Computed values

Crystal, Space group, Case, Method, Remark, log10 of the helium solubility (atoms per host atom) at 100 °C, log10 of the helium solubility (atoms per host atom) at 400 °C, log10 of the helium solubility (atoms per host atom) at 800 °C
Ni3Si, Pm-3m, "interstitial He, under 1 bar of He, if no compound forms", r2SCAN+rVV10 on rescaled r2SCAN geometries, not checked against measurements, -76.6, -45.2, -30.6